formula & space group & case & theory & remark & result \\
\hline
PtPdSi & C2/m & (010) surface, 5.9 Å film & PBE & doubtful: it includes the strain energy of another functional's geometry & surface energy per unit area 1.27 J/m^2 \\
corundum-type In$_2$O$_3$ & R-3c, rhombohedral & Sn-for-In substitution, 1 out of 16 & r²SCAN & - & unit-cell edge length a 5.520 Å; c 14.58 Å; average of the 6 shortest interatomic distances from the doping site 2.110 Å; change in cell volume per atom 0.586 % \\
Y2In & P63/mmc & (10-10) surface, 9.2 Å film & PBE & - & electronic density of states near the Fermi level (within about 0.2 eV) 0.942 states/eV per atom \\
ZrGa2-type Al$_2$Ti(010) surface & - & film 12.1 angstroms in thickness & PBEsol & - & workfunction 4.33 eV \\